- low-density amorphous InGaZnO<sub>4</sub> (5.24 g/cm³), In atom (neighbours O at 2.00, 2.06, 2.12 and 2.12 Å; nearest metal Ga at 3.11 Å; 4.31 Å from the defect) at an O vacancy (charge +1; the missing O was bonded to 2 In and 2 Zn; nearest metals In at 2.2 Å, Zn at 2.4 Å, In at 2.5 Å, Zn at 2.6 Å and Ga at 3.7 Å): LAK on r2SCAN geometries (remark: not checked against measurements; a learned potential made the glass; the isotropic part lacks core polarization; this form is never the stable one in HSE06) ¹¹⁵In Fermi contact hyperfine coupling 68.5 MHz, ¹¹⁵In A-tensor principal value (smallest by absolute value) 65.5 MHz, principal value of A(¹¹⁵In) with the second-largest magnitude 65.7 MHz, principal value of A(¹¹⁵In) with the largest magnitude 74.2 MHz